DFT results

| Formula | Case | Functional | Remark | Reaction threshold energy from thermochemistry at 0 K [eV] |
|---|---|---|---|---|
| dissociative electron attachment to gas-phase MnO2F yielding MnOF⁻ + O | - | ωB97M-V//ωB97X-D3(BJ) | not checked against measurements; unsure, as CCSD(T) disagrees; a ground state's spin is unsure | 0.92 |
| gas-phase dissociative electron attachment e⁻ + GeH2Et2 → GeH2Et⁻ + C2H5 | - | CCSD(T)//ωB97X-D3(BJ) | not checked against measurements | 1.77 |
| gas-phase ion-pair dissociation e⁻ + RuF2 → RuF⁺ + F⁻ + e⁻ | - | r2SCAN-D4//ωB97X-D3(BJ) | not checked against measurements | 10.31 |
| gas-phase dissociative ionization e⁻ + ZnMe(OtBu) → Zn(OtBu)⁺ + CH3 + 2 e⁻ | - | r2SCAN-D4//ωB97X-D3(BJ) | not checked against measurements | 11.02 |
| the gas-phase dissociative ionization e⁻ + AlMe3(CO) → AlMe3 + CO⁺ + 2 e⁻ | - | PBE0-D3(BJ)//ωB97X-D3(BJ) | not checked against measurements | 14.32 |
| the gas-phase dissociative ionization e⁻ + HNEt2 → CH3CH2NHCH2⁺ + CH3 + 2 e⁻ | parent molecule: diethylamine | ωB97M-V//ωB97X-D3(BJ) | - | 9.14 |
| electron-impact ion-pair formation from gas-phase TiCl3(NSi2H6) yielding TiCl3⁻ and rearranged NSi2H6⁺ | - | PBE0-D3(BJ)//ωB97X-D3(BJ) | not checked against measurements | 7.49 |
| gas-phase dissociative electron attachment e⁻ + RhCp(OH2) → Rh(OH2)⁻ (as loosely held pieces) + Cp | - | PBE0-D3(BJ)//ωB97X-D3(BJ) | not checked against measurements | 2.28 |